First-principles data

In$_{2}$IrSm (Cmcm) / r²SCAN / bulk elastic modulus: 100 GPa
Ge4Te3S (Pmn21), (010) surface / r²SCAN / surface energy: 0.19 J m⁻²